Calculated properties

Formula, System, Theory, Remark, ¹¹⁵In quadrupole coupling C_Q (eQV_zz/h) [MHz], η (EFG)
a-InZnO (In:Zn = 2:1), "In atom (bonded to 6 O at 2.10 to 2.24 Å), defect-free, quenched sample 8", r²SCAN, "such values missed their lab check, which had only other elements; a learned potential made the glass", 185, 0.35